{"compound": "amorphous In-Ga-Zn-O (In:Ga:Zn = 2:3:1)", "system": "O atom (of a hydroxyl; neighbours Ga at 1.93 Å (which has 4 O), Ga at 2.17 Å (5 O); H at 0.971 Å; 0.97 Å from the defect) at interstitial H (charge +1; as a hydroxyl; nearest metals Ga at 2.4 Å, Ga at 2.7 Å, Ga at 2.7 Å, Ga at 3.4 Å and In at 3.5 Å)", "method": "HSE06 on r²SCAN geometries", "remark": "such values missed their lab check; a learned potential made the glass", "¹⁷O quadrupole coupling constant (C_Q) [MHz]": -5.78, "electric field gradient asymmetry parameter": 0.58}
{"compound": "amorphous InGaO_x (In/Ga = 1/5)", "system": "O atom (bonded to 3 Ga; 2.05 Å from the defect) at an O vacancy with two H 3.9 and 4.1 Å away (charge 0; as two H on metals; the missing O was bonded to 3 Ga; the metals nearest to the vacant site are Ga at 2.1 Å, Ga at 2.1 Å, Ga at 2.8 Å, Ga at 2.9 Å and Ga at 2.9 Å)", "method": "r²SCAN", "remark": "such values missed their lab check; a learned potential made the glass; includes a lasting rearrangement of the glass", "¹⁷O quadrupole coupling constant (C_Q) [MHz]": 6.32, "electric field gradient asymmetry parameter": 0.45}
{"compound": "amorphous InGaO_x (In/Ga = 1/2)", "system": "O atom (bonded to 3 Ga; to 1 In and 3 Ga without the defect; 2.53 Å from the defect) at an O vacancy (charge 0; the missing O was bonded to 3 Ga; nearest metals Ga at 1.6 Å, Ga at 1.7 Å, Ga at 2.3 Å, Ga at 2.9 Å and Ga at 3.1 Å)", "method": "HSE06 on r²SCAN geometries", "remark": "such values missed their lab check; a learned potential made the glass", "¹⁷O quadrupole coupling constant (C_Q) [MHz]": 4.77}
{"compound": "amorphous GaZnO_x (Ga/Zn = 5/1)", "system": "O atom (bonded to 2 Ga and 2 Zn at 1.81 to 2.25 Å), defect-free, quenched sample 8", "method": "HSE06 on r²SCAN geometries", "remark": "such values missed their lab check; a learned potential made the glass; the sign means little, as η is near 1", "¹⁷O quadrupole coupling constant (C_Q) [MHz]": -2.89}